First-principles data

According to RPBE, S at the (11-21)[1-100] symmetric tilt grain boundary in hcp Ru (number of solute atoms per unit GB area = 1.19 nm⁻²) (remark: the same calculation in r2SCAN missed its lab check) has a lowest segregation energy E_seg,min with respect to the most stable solute site in bulk Ru (negative if bound) of -1.26 eV.